CoNiCu4 (R-3m), neutral Cu-on-Ni antisite, 24-atom cell by DFT (PBE) => average DOS within approximately ±0.4 eV of the Fermi level 0.981 states/eV per atom, spin polarization P close to the Fermi level -46.77 %, M_tot per cell 6.925 Bohr magnetons, largest single-site spin moment (m_max) 1.631 Bohr magnetons
monoclinic Li₃GaAl₂O₆ (C2/m), (100) surface plane, 8.7 Å thick film by PBE0@PBE => calculated smallest direct gap 4.884 eV
L11 NiCu (R-3m), (11-20) surface, 6.2 Å film by DFT (PBEsol) => γ_surf 2.36 J/m^2
rock-salt ScN (Fm-3m), (110) surface, 12.8 Å film by DFT (PBEsol) => electron affinity 3.23 eV
orthorhombic PbGeSSe (Pmn2₁), (010) surface plane, 11.5 Å thick film by DFT-LDA => E_vac − E_VBM 3.86 eV
HgZnSSe (R3m), neutral Zn vacancy (next to 4 S), 48-atom cell by DFT (PBEsol) (remark: doubtful) => M_tot per cell 0.485 Bohr magnetons, largest single-site spin moment (m_max) 0.042 Bohr magnetons
monoclinic SnGe₂Sb₆S₃Te₉ (Cm) by r2SCAN+rVV10+SOC (remark: doubtful: it includes the strain energy of another functional's geometry) => ΔE_mix vs. R3m GeSb₂STe₃ and R3m SnSb₂STe₃ -0.314 meV atom⁻¹
12R-PbI₂ (R-3m), isolated sheet, layer count 3 by DFT-LDA => electron affinity 4.21 eV
tetragonal YRh₂Si₂ (I4/mmm), substitutional cobalt impurity at the rhodium site (Co_Rh), 1 out of 10 by r2SCAN meta-GGA => average DOS within approximately ±0.4 eV of the Fermi level 0.419 states/eV per atom
bcc Au, (001) surface plane, 14.9 Å thick film by revPBE => vacuum work function 4.76 eV [measured: Au (fcc, Fm-3m): work function 5.47 eV (single crystal, (001) face)]
tetragonal NaScO₂ (I4₁/amd), substitutional zirconium impurity at the scandium site (Zr_Sc), 1 out of 8 by r2SCAN meta-GGA (remark: doubtful: the moment doesn't fit the electron count, so bands are partly filled on this k-mesh) => M_tot per cell 0.515 Bohr magnetons, largest single-site spin moment (m_max) 0.151 Bohr magnetons
monoclinic GaAl₂N₂As (P2₁), (100) surface plane, 5.2 Å thick film by DFT (PBE) => calculated energy band gap 1.52 eV
orthorhombic SnMoS₄ (Pmmn), substitutional bromine impurity at the sulfur site (Br_S) (next to 2 Mo and 1 Sn), 1 out of 16 by optB88-vdW (remark: doubtful: it includes the strain energy of another functional's geometry) => substitution energy E_sub -0.38 eV
cubic Mo₆AlPt (Pm-3) by DFT (PBEsol) => formation energy -0.20 eV/atom
monoclinic HfTaSe₄ (P2/m), isolated sheet, layer count 2 by PBE+D3(BJ) => vacuum work function 4.83 eV
trigonal In₂AlAs₂Sb (P3m1), substitutional tin impurity at the antimony site (Sn_Sb), (0001) biaxial strain ε∥ = -1.6% (ordered-cell indexing), 1 of 4 sublattice sites by DFT (PBEsol) (remark: doubtful: the moment doesn't fit the electron count, so bands are partly filled on this k-mesh) => M_tot per cell 0.660 Bohr magnetons, largest single-site spin moment (m_max) 0.120 Bohr magnetons
hexagonal Tl₃Cl₂I (P-6m2), (11-20) surface plane, 9.2 Å thick film by PBE0@PBE => calculated energy band gap 4.05 eV
wurtz-stannite CdCu₂SiSe₄ by MACE-MPA-0 (machine-learned potential) => formation energy -0.39 eV/atom
cubic ordered Al₀.₇₅In₀.₂₅N (P-43m) by r2SCAN meta-GGA => modulus of rigidity (Hill average) 104.9 GPa, Hill Young's modulus EH 265.9 GPa, ΔE_mix vs. F-43m InN and F-43m AlN 59.26 meV atom⁻¹, VRH Poisson's ratio 0.267, HV (empirical estimate) 15.84 GPa, longitudinal sound speed in the polycrystalline material 8.551 km s⁻¹
trigonal Hf₂ZrC₃ (P-3m1), (10-10) surface plane, 8.5 Å thick film by r2SCAN+rVV10 => average DOS within approximately ±0.2 eV of the Fermi level 0.625 states/eV per atom
zinc-blende SnC (F-43m) by DFT-LDA => calculated energy band gap 0.95 eV
monoclinic Cd₂Zn₂S₃Se (Pm), neutral sulfur vacancy (V_S) (site 1 of 3), 32-atom supercell, referenced to the pure elements by DFT-LDA (remark: doubtful: it includes the strain energy of another functional's geometry) => E_form 2.86 eV
L12 Pt3Ni (Pm-3m), neutral Ni vacancy, 32-atom cell by DFT (PBE) => average DOS within approximately ±0.4 eV of the Fermi level 1.412 states/eV per atom, spin polarization P close to the Fermi level -1.34 %, largest single-site spin moment (m_max) 0.898 Bohr magnetons
tetragonal Cu₄Zn (I4/m), substitutional gold impurity at the zinc site (Au_Zn), doped with 25% gold by DFT (PBEsol) => average DOS within approximately ±0.4 eV of the Fermi level 0.274 states/eV per atom